DFT results

| Formula | Space group | Method | Result |
|---|---|---|---|
| Ni2CoTe2 | Ibam | r2SCAN | unscreened intraband plasma energy 3.36 eV; lowest principal unscreened plasma frequency 2.91 eV; lowest plasmon energy 18.46 eV; plasmonic quality factor −ε_1/ε_2 at 633 nm 0.26; solar absorptance of an opaque sample 41 %; fraction of daylight transmitted by a 10-nm-thick film 26 % |
| Ni1 Pd3 Ti1 | C2/m, monoclinic | r2SCAN | unscreened intraband plasma energy 3.43 eV; lowest principal unscreened plasma frequency 3.01 eV; lowest plasmon energy 8.84 eV; solar absorptance of an opaque sample 37 %; fraction of daylight transmitted by a 10-nm-thick film 12 %; width of the hyperbolic region 0.00 eV |
| La5Ru2Ag | I4/mcm | r2SCAN | unscreened intraband plasma energy 2.59 eV; lowest principal unscreened plasma frequency 2.45 eV; lowest plasmon energy 10.60 eV; plasmonic quality factor −ε_1/ε_2 at 633 nm 0.27; solar absorptance of an opaque sample 37 %; fraction of daylight transmitted by a 10-nm-thick film 21 % |
| Sc4Ru5In | P4/mmm | r2SCAN | unscreened intraband plasma energy 5.73 eV; lowest principal unscreened plasma frequency 3.90 eV; lowest plasmon energy 11.70 eV; solar absorptance of an opaque sample 40 %; fraction of daylight transmitted by a 10-nm-thick film 38 %; width of the hyperbolic region 0.00 eV |